When WCl5 adsorbed on α-cristobalite SiO2(101) with 4.9 single silanols per nm² (coverage 0.61 per nm², intact) is calculated with rev-vdW-DF2//r²SCAN+rVV10 (remark: the same calculation in r2SCAN+rVV10 missed its lab check), the energy of adsorption, negative when adsorption is favorable is -0.88 eV.

When N$_2$H$_4$ adsorbed on β-Si$_3$N$_4$(0001) carrying 6.0 F atoms and 6.0 NH groups per square nanometre (molecular adsorbate, areal density 0.67 nm⁻²) is calculated with HSE06-D3//r²SCAN+rVV10 (remark: not checked against measurements), the energy of adsorption, negative when adsorption is favorable is -0.54 eV.

When ClF$_3$ adsorbate on non-crystalline Al$_2$O$_3$ with an areal density of 7.2 OH groups per nm² (molecular adsorbate, areal density 0.90 nm⁻²) is calculated with rev-vdW-DF2//r²SCAN+rVV10 (remark: not checked against measurements; one small patch, and a learned potential made the glass; the surface is metastable, as it has a lower form; at best metastable, as a reacted form is lower in r2SCAN+rVV10), the energy of adsorption, negative when adsorption is favorable is -1.18 eV.

We ran r²SCAN+rVV10//rev-vdW-DF2 on HCOOH adsorbed on Ir(211) (remark: the same calculation in rev-vdW-DF2 missed its lab check) and found that its E$_{ad}$ (negative = bound) is -1.35 eV and its formation energy E$_f$ with respect to gaseous H$_2$O, CH$_4$ and H$_2$ is 0.91 eV.

When adsorbed N$_2$ on clean Cu$_2$O(111) (molecular adsorbate, areal density 0.81 nm⁻²) is calculated with r²SCAN+rVV10 (remark: distant slab atoms move, so it may depend on the cell's size; the surface is metastable, as it has a lower form), the energy of adsorption, negative when adsorption is favorable is -0.74 eV.

We ran r²SCAN+rVV10 on Si(nPr)(OMe)3 adsorbed on Si(100)-(2×1), with one OH and one H on each dimer, and every OH on the same side of the row (molecular adsorbate, areal density 0.42 nm⁻²) (remark: not checked against measurements) and found that its energy of adsorption, negative when adsorption is favorable is -0.85 eV.

When Zr(NEtMe)4 adsorbed on bare monoclinic ZrO2(-111) (coverage 0.75 per nm², intact) is calculated with HSE06-D3//r²SCAN+rVV10 (remark: not checked against measurements), the energy of adsorption, negative when adsorption is favorable is -3.94 eV.

We ran rev-vdW-DF2 on EtOH adsorbed on Co(0001), with a full layer of H in fcc hollows (molecular adsorbate, areal density 1.19 nm⁻²) (remark: not checked against measurements) and found that its energy of adsorption, negative when adsorption is favorable is -0.29 eV.